Computed values

r2SCAN+rVV10 gives the band of the C-O stretch of CO bonded to Ru (the higher in wavenumber of 2 such; one mode per cell) at the reacting site after the step Ru(chd)(CO)3 → Ru(chd)(CO)2* + CO (chd = 1,3-cyclohexadiene) on β-Si3N4(0001) (NH2: 6.0 nm⁻², NH: 6.0 nm⁻²) (supercell cross-section 1.5 nm²) (remark: such values missed their lab check in r2SCAN+rVV10; the product may have lower forms) a harm. freq. of 2017 1/cm and a harmonic frequency of the deuterated isotopologue (D replacing H) of 2016 1/cm.
PBEsol gives amorphous Ru36W54N10 (melt-quenched) (remark: a learned potential made the glass) a typical distance from each N atom to its closest N neighbor of 3.06 Å, a typical interatomic distance from nitrogen to the closest ruthenium of 2.10 Å, a typical interatomic distance from nitrogen to the closest tungsten of 2.03 Å, a typical distance from each Ru atom to its closest Ru neighbor of 2.61 Å, a typical interatomic distance from ruthenium to the closest tungsten of 2.55 Å and a typical distance from each W atom to its closest W neighbor of 2.67 Å.
RPBE//r2SCAN+rVV10 predicts that the ligand transfer F* + AlCl(CH3)2 → CH3* + AlFCl(CH3), which hands CH3 to a top Sc atom (originally bonded to 5 F; already with 2 CH3 in place of as many F) on fivefold site of ScF3(100) (1.62 nm^2 surface supercell) (remark: r2SCAN+rVV10 missed its lab check on barriers; a lower path may exist; other bonds change too) has a transition-state energy relative to the adsorbed products of 0.21 eV.
HSE06 on r2SCAN+rVV10 geometries gives Si-doped layered hexagonal Al0.75Sc0.25N with charge-compensating cation vacancies (Si on 6.25%, vacancies on 2.08% of cation sites), layers held flat (in-plane lattice fixed to that of wurtzite (0001) at 0% biaxial strain, one Al32Sc12Si3N48 special quasirandom structure) (remark: this method missed its lab check) a calculated bandgap energy (counting any defect levels) of 3.0 eV.
r2SCAN gives Sb at the coincidence interface of Cu(111) with Ti-terminated TiN(111) (one solute atom per 0.66 nm², matched at 4:3 surface cells, rotated by 30°, TiN strained by -2.4% and -2.4%) (remark: this method missed its lab check; an idealized interface, with no sites tried inside the TiN; the conductor would break within itself first) a free-surface minus interface segregation energy per solute atom (Rice-Wang, negative = embrittling), with the solute on the TiN fracture surface of -2.12 eV and a ΔW_sep (solute on the TiN fracture surface) of -0.51 J/m2.
HISS gives interstitial C near the interface of amorphous Al2O3 on amorphous InGaZn4O7 (5.5 Å into the amorphous Al2O3 from interface 2, bonded to 1 Al + 2 O at charge +2, Fermi level at the VBM of amorphous InGaZn4O7, against graphite) (remark: one site in one model; not converged with the cell's size; not checked against measurements) an E^f (q = +2) of -3.83 eV.
PBEsol ΔSCF on HSE06 geometries gives an added Cl atom (bonded to 2 Si at 2.12 to 2.20 Å with an angle of 102°; 1.9 Å into the amorphous SiO2 from the interface) at an N vacancy with added Cl (charge +2; 1.9 Å into the amorphous SiO2 from the interface) in a stack of SiO2 with an underlying Si3N4 layer (remark: atoms' shifts narrowly missed their lab check; one small model of the interface; atoms move off their sites) a Cl 2p3/2 peak position (binding energy, amorphous Si3N4 VBM at zero, calibrated to one experimental peak) of 201.51 eV.
rev-vdW-DF2 predicts that the band of the antisymmetric N-C stretch of CH3 bonded to N (mixed with the rock of CH3 bonded to N; the lower in wavenumber of 2 such; one mode per cell) at the reacting site before the step NMe2* + H* → HNMe2 (earlier: HNMe2 dissociates at a bond to H) on bare Rh(111) (1.0 nm² cell) has a mean bond length ⟨r⟩ of the stretching bonds of 1.471 Å.
rev-vdW-DF2 with HSE06 band edges predicts that Na on Ba's site in rhombohedral BaTiO3 in R3m (with the pure elements as reservoirs) (remark: not checked against measurements) has a formation energy with the Fermi level at midgap of 3.84 eV and a ground-state defect charge for EF − EV = Eg/2 of -1 e.
HSE06 ΔSCF on HSE06+D3(BJ) geometries gives an O atom (bonded to 2 Al at 1.70 to 1.71 Å with an angle of 111°; 0.0 Å from the defect's centre; 1.6 Å into the amorphous Al2O3 from the interface) at an O dangling bond (backed by two Al) (charge -1; 1.6 Å into the amorphous Al2O3 from the interface) in a stack of a-Al2O3-coated MoS2 monolayer (remark: atoms' shifts narrowly missed their lab check; one small model of the interface) an O 1s BE shift vs. the same atom without the defect of -4.29 eV.
r2SCAN with HSE06 band edges predicts that an interstitial Co atom in cubic scandium(III) oxide in Ia-3 (remark: a lower state may be missing; a charge may not be stable) has a lowest stable charge state of -3 e.
DD-RSH-CAM predicts that an Ir dopant on a Zn site in ZnMgO2 in Pmc2_1 (atomically ordered alloy) (remark: spin-orbit coupling matters here, and is left out; less sure for a partly filled d or f shell; the host's gap may be too wide) has a (2+/3+) charge transition level above the VBM of 1.72 eV, a (2+/3+) charge transition level below the CBM of 4.01 eV, a (+/2+) charge transition level above the VBM of 2.75 eV, a (+/2+) charge transition level below the CBM of 2.98 eV, a (0/+) charge transition level above the VBM of 3.92 eV and a (0/+) charge transition level below the CBM of 1.81 eV.
LAK on r2SCAN geometries gives a Ga atom (bonded to 4 O; 3.69 Å from the defect) at an O vacancy holding two H (charge 0; as two H on metals; the missing O was bonded to 2 Ga and 1 Zn; nearest metals Ga at 1.7 Å, Ga at 1.9 Å, Zn at 2.0 Å, Zn at 3.0 Å and Ga at 3.1 Å) in amorphous Ga-Zn oxide (Ga:Zn = 2:1) (remark: such values missed their lab check; a learned potential made the glass) a ⁷¹Ga quadrupole coupling C_Q (eQV_zz/h) of -23.7 MHz.
RPBE//r2SCAN+rVV10 predicts that the reaction AsH3(g) → AsH2* + H* (dissociative adsorption; AsH2 goes to the Ge atom and H to the P atom) at the two atoms of one dimer (bare Ge and bare P) on bare Ge(001)-2×1 surface (periodic surface cell, 2.56 nm²) (remark: r2SCAN+rVV10 missed its lab check on barriers; the adsorbed state is at another site) has a surface reaction barrier from the adsorbed reactant, E_act of 0.83 eV.
r2SCAN + T-matrix gives Se on Si's site in diamond cubic Si in Fd-3m (charge +1, 1 unpaired electron) (remark: not checked against measurements; leaves out scattering by the defect's spin or reorientation) a frequency of the lowest phonon-scattering resonance, sharp or broad, determined from scattering phase shifts of 3.2 THz.
HSE06 predicts that a Ni substitutional in diamond-cubic germanium (lowest-energy configuration for each charge state) (remark: the spin is unsure) has a P_min (q = 0), lowest principal value of the elastic dipole tensor Pij (P > 0 for expansion) of -8.1 eV, a P2 (q = 0), elastic dipole tensor eigenvalue with P1 ≤ P2 ≤ P3 (positive for expansion) of -0.9 eV and a largest principal value of the elastic dipole tensor in charge state 0 (positive for lattice expansion) of -0.1 eV.
harmonic transition-state theory on optB88-vdW//rev-vdW-DF2 gives the elementary step Si2H6(ads) + F(ads) → SiH3SiH2(ads) + HF(ads) on Si-terminated Mo3Si(110) at a precoverage of 14.8 F nm⁻² (cell cross-section 1.35 nm^2) (remark: the same calculation in rev-vdW-DF2 missed its lab check on clean surfaces' barriers; the surface itself rearranges; the layer rearranges into a lower form than its reference; it may split as it lands; the layer has a lower arrangement that the search missed; the barrier may be too high, as the path starts above the reactants' lowest state; the layer rearranges into a higher form than its reference, and a lower one may exist; may include a further rebuilding of the surface) a base-10 logarithm of the per-site forward rate constant in s⁻¹ at 200 °C and unit coverages of -12.2, a base-10 logarithm of the per-site forward rate constant in s⁻¹ at 300 °C and unit coverages of -8.2 and a base-10 logarithm of the per-site forward rate constant in s⁻¹ at 400 °C and unit coverages of -5.3.
PBEsol predicts that Mo substituting for Al at the Σ9 (221)[1-10] symmetric tilt grain boundary in CsCl-type NiAl (A = 0.74 nm² per solute) (remark: not checked against measurements) has an E_seg at the most stable segregation site, relative to a substitutional site in bulk NiAl (negative if bound) of -0.82 eV.
PBEsol with a finer k-mesh on r2SCAN+rVV10 geometries gives an orthorhombic (Pca2_1) ZrO2(001) ferroelectric capacitor with Mo(110) electrodes at zero bias (8 cation planes thick, bcc Mo strained to fit the film, abrupt single-domain model, polarization counted from cubic fluorite, with 1/2 H added for each outermost cation at its top interface, polarized toward the top interface) (remark: not checked against measurements; includes any change in the interface's reconstruction) a H uptake energy of the interface relative to the stoichiometric interface and H2 at 0 K, uncorrected of -0.72 eV per H added.
binary-encounter-Bethe (BEB) theory on G0W0 levels//ωB97X-D3(BJ) gives gaseous Mg(NEt2)(OH) (name: (diethylamido)(hydroxo)magnesium) (remark: not checked against measurements) a total electron-impact ionization cross section at 8 eV of 0.0740 Å², a total electron-impact ionization cross section at 10 eV of 0.524 Å², a total electron-impact ionization cross section at 12 eV of 1.26 Å², a total electron-impact ionization cross section at 15 eV of 3.32 Å², a total electron-impact ionization cross section at 20 eV of 7.59 Å² and a total electron-impact ionization cross section at 30 eV of 13.7 Å².
r2SCAN+rVV10//rev-vdW-DF2 predicts that the reaction SiH2I2* → SiH2I* + I* on Si-terminated tetragonal WSi2(112) precovered with 14.5 Si per nm² (1.24 nm² cell) (remark: the same calculation in rev-vdW-DF2 missed its lab check on clean surfaces' barriers; an adsorbed state may be short-lived; the barrier may be far too high, as the path may not begin at the reactant's lowest pose; the search may have missed a lower arrangement of the layer) has an Ea of the reverse step, with the products adsorbed apart as the reference of 1.88 eV.
r2SCAN+rVV10 gives W on Ga's site in GaAlSb2 in P-4m2 (an ordered alloy) (remark: the spin is unsure) an unpaired-spin count for q = +1 of 2 and a local magnetic moment on the W atom in charge state +1, within its PAW sphere of 1.73 μB.
r2SCAN predicts that an In atom (with a share of the trapped electrons; neighbours O at 2.07, 2.12, 2.27 and 2.43 Å; nearest metal Zn at 2.56 Å; 2.67 Å from the defect) at interstitial H (charge -1; as a hydroxyl; nearest metals Zn at 2.4 Å, Zn at 2.5 Å, In at 2.7 Å, In at 2.9 Å and In at 3.0 Å) in amorphous InGaZnO_x (In/Ga/Zn molar ratio 2/1/2) (remark: such values missed their lab check, which had only other elements; a learned potential made the glass; it may ionize in a larger cell; metals trap two of the electrons, and in HSE06 such forms are almost never as stable as charge +1; includes a lasting rearrangement of the glass; the sign means little, as η is near 1) has a ¹¹⁵In C_Q of -308 MHz and a quadrupolar asymmetry parameter ηQ of 0.93.
B3LYP-D4/C-PCM with no outer waters predicts that the neutral complex [Ru(C2H5O7P2)(OH)(H2O)2] in water (octahedral, triplet, ligand bound by 1 alcohol O and 2 phosphoryl O, protonated at phosphoryl O ×2; ligand, in any protonation state: 1-hydroxyethane-1,1-diphosphonate) has a harmonic wavenumber of the highest-frequency mode of 3792 1/cm.
PBEsol + Landauer transport predicts that W at the Σ7 (321)[-111] symmetric tilt grain boundary in fcc Ir (substituting for Ir, 3.62 solute atoms per nm²) (remark: the same calculation in r2SCAN missed its lab check on pure metals' clean boundaries; the solute hardly binds there; the solute's site lies off the boundary plane; may not be converged) has a ΔRA relative to the clean boundary of 0.197 fΩ m², a specific resistance of 0.920 fΩ m², a mean electron reflection probability of 65.0 % and a Landauer conductance per unit area of 0.7061 ×10¹⁵ S/m².
HSE06 gives a V_As–2H complex near the Al2O3/As-terminated In0.5Ga0.5As(001) interface (depth 1.1 Å in the In0.5Ga0.5As, upper As-terminated (001) face against Al2O3, interface 1) (remark: one site in one model; the passivant doesn't stay bonded at the defect; its depth differs with its charge) a net spin polarization N↑ − N↓ in charge state +5 of 0.00 μB.
r2SCAN+rVV10 predicts that an orthorhombic (Pca2_1) HfO2(001) ferroelectric capacitor with W(110) electrodes at zero bias (8 cation planes thick, bcc W strained to fit the film, abrupt single-domain model, polarization counted from cubic fluorite, with 1/2 H added for each outermost cation at its top interface, polarized toward the top interface, at the interface that the polarization points toward) (remark: not checked against measurements) has a H(film)–W(electrode) contacts per unit interface area of 5.1 per nm², a minimum distance between H in the film and W in the electrode of 1.77 Å, an average H–W contact length (H in the film, W in the electrode) of 1.85 Å, an O(film)–W(electrode) contacts per unit interface area of 8.9 per nm², a minimum distance between O in the film and W in the electrode of 2.05 Å and an average O–W contact length (O in the film, W in the electrode) of 2.13 Å.
binary-encounter-Bethe (BEB) theory on G0W0 levels//ωB97X-D3(BJ) predicts that gaseous NiHBr (name: bromohydridonickel) (remark: not checked against measurements) has a total electron-impact ionization cross section at 100 eV of 7.78 Å², a total electron-impact ionization cross section at 200 eV of 6.45 Å², a total electron-impact ionization cross section at 500 eV of 4.07 Å² and a total electron-impact ionization cross section at 1000 eV of 2.58 Å².
RPBE//rev-vdW-DF2 gives the elementary step Al(dmap)(CH3)* → Al(CH3)* + dmap* on Ni2Al3(10-11) (Al termination) (dmap: 1-dimethylamino-2-propoxide) (remark: DFT didn't follow the whole path) a forward activation barrier from the adsorbed reactant of 0.99 eV.
PBEsol + non-self-consistent spin-orbit coupling on rescaled r2SCAN geometries predicts that a free-standing (0001) nanofilm (thickness 0.89 nm) of rhenium in P6_3/mmc (4 atomic layers thick, [1-100] transport direction, T = 300 K) (remark: not checked against measurements) has a ballistic conductance per unit width of 12.5 G₀/nm, a Sharvin conductance per unit cross section GSh/A of 1.09 ×10¹⁵ S/m², a ballistic conductance per unit area relative to bulk of 1.12 and a conductivity ratio σ/σ_bulk assuming equal, constant relaxation times of 1.31.
DD-PBE0 on HSE06 geometries gives a defect pair of a Mg dopant on a Hf site and a Sc dopant on a Hf site in monoclinic hafnium dioxide (charge 0, spin 1/2, about C1 symmetry, nucleus: Sc with 7 O at 2.10 to 2.28 Å, part of the defect, 2.28 Å from the atom with the most spin) (remark: transition-metal guests' couplings missed their lab check) a scandium-45 isotropic hyperfine constant of -3.80 MHz and an anisotropic hyperfine constant b of ⁴⁵Sc (A∥ = a + 2b) of 0.92 MHz.
RPBE predicts that a single Ga adatom on Au(111) (remark: the same calculation in r2SCAN+rVV10 missed its lab check on metal adatoms) has an energy change on adsorbing an isolated atom on the surface (negative if bound) of -2.340 eV.